{"compound": "monoclinic SrCu2Sn2", "space_group": "#12", "method": "PET-MAD-S 1.6 (machine-learned potential)", "volume [Å³/atom]": 22}
{"compound": "rhombohedral Na2SrPbI6", "space_group": "#146", "method": "r2SCAN+SOC", "volume [Å³/atom]": 42}
{"compound": "tetragonal NbAu4", "space_group": "#87", "system": "under uniaxial strain of -0.8% in the [001] direction", "method": "DFT-PBEsol", "volume [Å³/atom]": 17}
{"compound": "trigonal InGa3Te3S", "space_group": "#156", "system": "at 0.5 GPa", "method": "r2SCAN+D3(BJ)", "volume [Å³/atom]": 29}
{"compound": "tetragonal NaMgAsO4", "space_group": "#82", "method": "DFT-r2SCAN", "volume [Å³/atom]": 15}
{"compound": "tetragonal In2Al3PAs4", "space_group": "#119", "system": "at 8 GPa", "method": "DFT-PBEsol", "volume [Å³/atom]": 22}
{"compound": "InAlN2", "space_group": "P3m1", "system": "at 4 GPa", "method": "DFT-PBEsol", "volume [Å³/atom]": 13}
{"compound": "cubic Al4N3P", "space_group": "#215", "system": "ε_biax = +0.75% in the (001) plane", "method": "vdW-DF-cx", "volume [Å³/atom]": 13}